Simulation summary

a 3-layer stack of MoS2 in AbA BcB CaC stacking, sites lettered from the bottom, anions in capitals, doped by two symmetric gates, carriers at 300 K, atoms held fixed
functional: rev-vdW-DF2 with spin-orbit coupling
remark: not checked against measurements
share of the carriers on layer 1 from the bottom with 1×10¹³ electrons per cm²: 0.41
share of the carriers on layer 2 from the bottom with 1×10¹³ electrons per cm²: 0.42
share of the carriers on layer 3 from the bottom with 1×10¹³ electrons per cm²: 0.17
share of the carriers on layer 1 from the bottom with 3×10¹³ electrons per cm²: 0.40
share of the carriers on layer 2 from the bottom with 3×10¹³ electrons per cm²: 0.38
share of the carriers on layer 3 from the bottom with 3×10¹³ electrons per cm²: 0.22